DFT results

HSE12 run on (0 1 0)-oriented Fe2NiPdPt2 surface [Cm], 3.8 Å film finished: electron work function = 4.80 eV
r²SCAN run on Ru2Ir3Zn [P4/mmm], (110) surface, 3.8 Å film finished: mean density of states in a window of roughly ±0.2 eV centred on E_F = 1.656 states/eV per atom
r2SCAN+D3(BJ)-ATM run on Nb2O8TiZn [P2], neutral titanium-on-niobium antisite (4-fold site), 24-atom cell (remark: doubtful: the cell's symmetry or starting geometry may have kept it from a lower structure) finished: maximum local spin moment = 0.228 μB
DD-RSH-CAM run on CdAs2 (cadmium diarsenide) [I4122], vanadium atom occupying a cadmium lattice site, 1 in 16 finished: calculated E_gap (HOMO-LUMO) = 0.835 eV, net μ_spin per cell = 3 μB, maximum local spin moment = 2.673 μB
HISS run on BaSr3Rh4Co4Sn8 [I4mm] finished: calculated electronic band gap = 0.00 eV
PET-OMat-S (machine-learned potential) run on Co2HfNi2Zn2Zr [P-4m2] finished: mixing enthalpy with respect to F-43m ZrCoNiZn and F-43m HfCoNiZn = 0.373 meV per atom
HISS run on Pt5NiGeSi2 [Amm2], (010) surface, 17.3 Å film (remark: doubtful: it includes the strain energy of another functional's geometry) finished: surface energy γ = 1.80 J m⁻²
PBEsol run on Hg3Se4Zn [Cm] finished: bulk modulus B_0 = 52 GPa